Simulation summary

| Formula | Symmetry | Case | Functional | Remark | Result |
|---|---|---|---|---|---|
| Ni<sub>4</sub>Li<sub>2</sub>As<sub>3</sub>P | Amm2 | - | PET-OMat-S (machine-learned potential) | - | bulk modulus 90 GPa |
| AlZnBO<sub>4</sub> | I-4 | - | DFT-r2SCAN | - | lowest optical phonon at the zone centre (negative if imaginary) 184.2 cm⁻¹; mean electronic relative permittivity 2.970; long-wavelength refractive index (mean over directions) 1.723; birefringence (extraordinary less ordinary index) -0.005 |
| Al<sub>5</sub>Cu | P-1 | in the AgAl<sub>5</sub> lattice | DFT-PBEsol | - | density of states within about 0.2 eV of the Fermi level 0.367 states/eV per atom; Drude plasma energy (mean over directions) 9.058 eV; resistivity times mean free path, ρλ (mean over directions) 7.372 10⁻¹⁶ Ω m² |
| Hf2Nb2CN | Cmmm | on the lattice of Hf2Zr2CN | optB88-vdW | - | density of states within about 0.2 eV of the Fermi level 0.560 states/eV per atom |
| InZrY<sub>2</sub>O | P4/mmm | - | DFT-PBEsol | without LO-TO splitting | highest zone-center phonon 462 cm⁻¹ |
| Li6SbO5I | F-43m | on the lattice of Li6PO5I | WC | - | computed smallest direct gap 2.358 eV |
| Hf<sub>4</sub>Sr<sub>3</sub>BaO<sub>12</sub> | P4/mmm | - | GW (G₀W₀@r2SCAN) | - | computed band gap 5.5 eV |
| In<sub>2</sub>CdPt<sub>9</sub> | P-3m1 | - | DFT-PBEsol | - | density of states within about 0.4 eV of the Fermi level 0.737 states/eV per atom |